Simulation summary

Compound, Symmetry, System, Method, Remark, Result
RaAgPoF, "P4/nmm, No. 129", "(101)-oriented surface, t_film = 8.4 Å", GGA-PBEsol, -, surface energy 0.41 J/m²
Sn2Si4C3Ge3, Pm, "neutral Ge vacancy (site 2 of 3), 24-atom cell, from the pure elements", r²SCAN, doubtful, defect formation energy 0.21 eV